Compound	Symmetry	System	Theory	Mean radial shift ⟨Δr⟩ of the defect's first neighbours (negative if inward) [Å]	max. displacement of host atoms [Å]
Cd3Zn3SeTe5	P3m1	neutral Te vacancy (site 4 of 5), 36-atom cell	DFT-r2SCAN	-0.645	0.712
Ga6AlAs4Sb3	P1	neutral gallium antisite on the arsenic site (site 3 of 4), cell size N_atoms = 28	DFT-r2SCAN	-0.022	0.070
Mg2Zn4Se3Te3	Cm	neutral missing selenium atom (site 2 of 3), cell size N_atoms = 36	DFT-HSE06	-0.035	0.840
ZrTiPd14	P4/mmm	neutral missing palladium atom (site 3 of 5), cell size N_atoms = 32	DFT-r2SCAN	-0.022	0.025